Simulation summary

DFT (r2SCAN) gives the Sn4Ti9O26(001) surface (P4_2/mnm) an E_surf of 1.7 J m-2.
r²SCAN+rVV10 gives the (01-12) surface of KPrSnTeSe2 (P3m1) an E_surf of 0.4 J m-2.
DFT (r2SCAN) predicts that the (100) surface of LiAl2Ti2NbO10 (Amm2) has an E_surf of 1.1 J m-2.
DFT (r2SCAN) gives the half-Heusler zirconium nickel tin(111) surface (no spin) an E_surf of 1.9 J m-2.
DFT (r2SCAN) gives the Be2Au(10-13) surface (P6_3/mmc) an E_surf of 1.6 J m-2.
DFT (r2SCAN) gives the Sn4Ni5Mn3(01-12) surface (P-3m1) (remark: perhaps lowered by a distortion) an E_surf of 1.1 J m-2.
DFT (r2SCAN) gives the BaNa2S2(01-12) surface (P-3m1) an E_surf of 0.4 J m-2.
DFT (r2SCAN) gives the GaInAuAgTe3Se(10-1) surface (P1) an E_surf of 0.2 J m-2.
r²SCAN+U+rVV10 predicts that the (11-1) surface of Na2WOF6 (Cm) has an E_surf of 0.2 J m-2.
r²SCAN+rVV10 predicts that the Bi2AlCs3(11-1) surface (P2_1/c) (remark: perhaps lowered by a distortion) has an E_surf of 0.3 J m-2.
DFT (r2SCAN) predicts that the Ni4ZrScB4C2(001) surface (P4mm) (no spin) has an E_surf of 2.0 J m-2.
DFT (r2SCAN) predicts that the (001) surface of LiBaYCd3Sb4 (P21/m) has an E_surf of 0.4 J m-2.
r²SCAN+rVV10 gives the ZrBiYO4Se(11-23) surface (R3m) an E_surf of 0.9 J m-2.
DFT (PBEsol) predicts that the W2TaB(150) surface (Cmcm) has an E_surf of 3.9 J m-2.
DFT (r2SCAN) gives the KNa5O6(110) surface (Amm2) (remark: may be polar) an E_surf of 0.7 J m-2.
DFT (r2SCAN) predicts that the ZnTlCsSiTe4(010) surface (Fdd2) has an E_surf of 0.1 J m-2.
DFT (r2SCAN) predicts that the MoWCs3N5(11-23) surface (R3c) (remark: may be polar) has an E_surf of 0.8 J m-2.
r²SCAN+U predicts that the (001) surface plane of guyanaite (chromium oxide hydroxide) (Pmn2_1) has an E_surf of 1.3 J m-2.
r²SCAN+rVV10 gives the WCsOF6(201) surface (Cm) (remark: may be polar) an E_surf of 0.3 J m-2.
DFT (r2SCAN) gives the Mo2Zn2Li2O9(0001) surface (P-3c1) an E_surf of 0.5 J m-2.
DFT (r2SCAN) predicts that the (01-12) surface of MgGa2N2 (P3m1) has an E_surf of 1.2 J m-2.
DFT (r2SCAN) gives the D03 WTa3(210) surface an E_surf of 3.0 J m-2.
DFT (r2SCAN) predicts that the Ga2ZnPt2(0001) surface (P-3m1) has an E_surf of 1.2 J m-2.
DFT (r2SCAN) gives the ordered AlSb0.5As0.5(110) surface (I-42d) an E_surf of 0.7 J m-2.
DFT (r2SCAN) predicts that the Be5Pd(100) surface (F-43m) has an E_surf of 2.5 J m-2.
r²SCAN+U predicts that the (10-17) surface of layered LiCoO2 (R-3m) (no spin) has an E_surf of 1.5 J m-2.
r²SCAN+rVV10 predicts that the InCuGe2N4(103) surface (I-4) has an E_surf of 2.1 J m-2.
DFT (r2SCAN) gives the TiAlBiCaO6(001) surface (Pc) (remark: may be polar) an E_surf of 1.2 J m-2.
DFT (r2SCAN) predicts that the (130) surface of MnGe3O8 (Cmmm) (remark: may be polar) has an E_surf of 1.4 J m-2.
r²SCAN+D4 predicts that the (01-18) surface plane of SiI2 (silicon diiodide) (R-3m) (remark: perhaps lowered by a distortion) has an E_surf of 0.1 J m-2.
DFT (r2SCAN) predicts that the (312) surface of BaCu2Zn9 (I41/amd) has an E_surf of 1.1 J m-2.
DFT (r2SCAN) gives the Pt2B(111) surface (Pnnm) an E_surf of 1.6 J m-2.